MS1 predicts that ordered PtSSe0.5Te0.5 (space group P3m1, No. 156) has a DOS within ~0.4 eV of EF of 0.201 states/eV per atom. r2SCAN meta-GGA gives a neutral Co vacancy (site 1 of 3) in NbCoAl (space group Amm2, No. 38) (36-atom cell, chemical potentials of the pure elements) an E_form of 2.20 eV. TM gives the SrRuSn3(100) surface (space group I4mm, No. 107) (thickness t = 4.8 Å) a work function of 3.83 eV. r2SCAN meta-GGA gives the Ru2Ir2CuAl3(11-20) surface (space group R-3m, No. 166) (thickness t = 8.4 Å) a calculated electronic band gap of 0.00 eV.